First-principles data

Within GGA-PBEsol, Ge2InSbTe5 (P-3m1) (P-3m1 configuration, 33% heteroatomic pairs) is found to have a calculated energy band gap of 0.00 eV.

Within GGA-PBE, kappa-Fe3AlC (+1.5% strain applied along the [001] axis) is found to have a magnetic moment per atom of 0.58 Bohr magnetons per atom.

Within WC, RuNi2Al (Fm-3m) (constrained to the MnNi2Al lattice) is found to have a magnetic moment per atom of 0.20 Bohr magnetons per atom.

Within MACE-MPA-0 (machine-learned potential), SnGe3Si2N8 (Pm) is found to have a formation energy of -0.38 eV/atom.